Calculated properties

a-HfO₂ (6.7 OH/nm²), reaction O-H* + Hf(NMe2)4 → O-Hf(NMe2)3* + HNMe2 (Hf(NMe2)4 = tetrakis(dimethylamido)hafnium) at a full inhibitor layer of methoxytrimethylsilane (bound by SiMe3(OMe) + H* → SiC3H9* + CH4O; 2.5 per nm²), 1.19 nm² cell | ωB97M-V//r²SCAN+rVV10 (remark: not checked against measurements; a surface atom is drawn up, over an unknown barrier; one patch of a glass that a learned potential made) | final-state energy with products adsorbed, relative to reactants at infinite separation -0.68 eV | reaction energy from the separated reactants to the separated products -0.17 eV
Langmuir–Hinshelwood step cyclo[C(CH(CH₂)₂)CCHC(CH₃)(O)CCH](a) + O(a) → cyclo[C(CH(CH)(CH₂))CCHC(CH₃)(O)CCH](a) + OH(a) over Ru(10-15) | rev-vdW-DF2 (remark: not checked against measurements) | surface reaction energy ΔE, each adsorbate in its own cell 0.01 eV